Crystal; Symmetry; Theory; Free-carrier plasma energy without interband screening [eV]; Lowest bare plasma energy over all polarisations [eV]; Lowest-energy plasmon [eV]; Plasmonic quality factor −ε1/ε2 at 633 nm; Percentage of solar radiation absorbed by an opaque slab [%]; Visible light transmittance of a 10 nm film [%]
La2NiPd3Ge4; P-4m2; r2SCAN meta-GGA; 4.53; 3.13; 13.34; 0.20; 41; 36